SnGe3Si10 (R3m), v_Ge^0 (site 1 of 3), 42 atoms/cell; r2SCAN; mean outward shift of the defect site's first shell of neighbours: -0.303 Å; largest shift of a host atom: 0.633 Å
HfPt8 (I4/mmm), v_Pt^0 (next to 2 Hf and 10 Pt), 27 atoms/cell; r2SCAN; mean outward shift of the defect site's first shell of neighbours: -0.055 Å; largest shift of a host atom: 0.061 Å
vanadium dibromide (P-3m1), Va_Br^0, 27 atoms/cell; r2SCAN+D3(BJ) (remark: not the ground state); mean outward shift of the defect site's first shell of neighbours: -0.030 Å; largest shift of a host atom: 0.085 Å
ZrTi2Fe3 (P4/mmm), v_Fe^0 (next to 6 Fe, 4 Ti and 4 Zr), 54 atoms/cell; r2SCAN (remark: doubtful: the result may have an error that comes from the set-up or the analysis); mean outward shift of the defect site's first shell of neighbours: -0.023 Å
MgLaZnIn2 (I-4m2), v_Mg^0, 25 atoms/cell; r2SCAN; mean outward shift of the defect site's first shell of neighbours: -0.583 Å; largest shift of a host atom: 0.585 Å
RuPt6Pd (P4/mmm), v_Pt^0 (next to 8 Pt and 4 Ru), 32 atoms/cell; r2SCAN; mean outward shift of the defect site's first shell of neighbours: -0.072 Å; largest shift of a host atom: 0.101 Å
GaAl5PAs5 (Pmm2), Al_As^0 (site 2 of 5), 24 atoms/cell; r2SCAN; mean outward shift of the defect site's first shell of neighbours: 0.091 Å; largest shift of a host atom: 0.151 Å
Hf3SnN2 (P63/mmc), neutral Hf vacancy (6-fold site), 36-atom cell; r2SCAN; mean outward shift of the defect site's first shell of neighbours: 0.119 Å; largest shift of a host atom: 0.131 Å
Pd3Au12In (P4/mmm), v_Pd^0 (site 2 of 2), 32 atoms/cell; r2SCAN; mean outward shift of the defect site's first shell of neighbours: -0.033 Å; largest shift of a host atom: 0.072 Å
TiPt3Si3Ge (Pm), neutral Si vacancy (next to 5 Pt, 2 Si and 1 Ti), 32-atom cell; r2SCAN; mean outward shift of the defect site's first shell of neighbours: -0.047 Å; largest shift of a host atom: 0.384 Å
HfW2TiO8 (Imm2), v_W^0 (site 1 of 2), 36 atoms/cell; r2SCAN; mean outward shift of the defect site's first shell of neighbours: 0.222 Å; largest shift of a host atom: 0.260 Å
La2IrAu3Ga4 (P-4m2), Au_Ga^0 (site 2 of 3), 30 atoms/cell; r2SCAN; mean outward shift of the defect site's first shell of neighbours: 0.139 Å; largest shift of a host atom: 0.158 Å
Mo2Cr3Fe (R-3m), v_Cr^0, 24 atoms/cell; PBEsol; mean outward shift of the defect site's first shell of neighbours: -0.166 Å; largest shift of a host atom: 0.201 Å
Hf6C5O (C2/m), v_Hf^0 (site 1 of 2), 36 atoms/cell; r2SCAN; mean outward shift of the defect site's first shell of neighbours: 0.110 Å; largest shift of a host atom: 0.131 Å
CdZn3Se2Te2 (R3m), Te_Cd^0, 32 atoms/cell; HSE06; mean outward shift of the defect site's first shell of neighbours: 0.139 Å; largest shift of a host atom: 0.305 Å
Y4SnPTe2 (P2/m), P_Te^0 (site 2 of 2), 32 atoms/cell; r2SCAN; mean outward shift of the defect site's first shell of neighbours: -0.185 Å; largest shift of a host atom: 0.203 Å